Formula	System	Theory	Result
corundum (aluminium oxide)	Mg substitutional on Al complexed with an O vacancy, charge 0, spin 1/2, about C1 symmetry, nucleus: Al with 5 O at 1.79 to 1.98 Å, 3.72 Å from the atom with the most spin	r2SCAN on HSE06 geometries	²⁷Al C_Q 5.34 MHz; Voronoi atomic spin population ρ 0.102 electrons
aluminium nitride	N vacancy complexed with a H interstitial defect, charge -1, spin 1/2, about C1 symmetry, nucleus: Al with 3 N at 1.90 to 1.92 Å, with the most spin	HSE06	²⁷Al C_Q -3.32 MHz; EFG asymmetry parameter η 0.52; Voronoi atomic spin population ρ 0.182 electrons; spin-up minus spin-down s occupation in the atom's PAW sphere 0.028 electrons; PAW-sphere p spin population of the atom 0.040 electrons; d-orbital spin population in the atom's PAW sphere 0.006 electrons